According to DFT (PBE), Al6 As2 P1 Sb3 (#156) has a hole mass (harmonic mean over directions) of 0.263 m_e.

At the DFT (PBEsol) level, Ba2 In1 Sb1 Te5 (#36) shows a hole mass (harmonic mean over directions) of 0.383 m_e.

At the DFT (PBEsol) level, Ba2 N2 Zn1 (#139) (remark: doubtful) shows a hole mass (harmonic mean over directions) of 0.918 m_e.

At the DFT (PBEsol) level, Ba3 Nb2 O9 Sr1 (#194) shows a hole mass (harmonic mean over directions) of 2.342 m_e.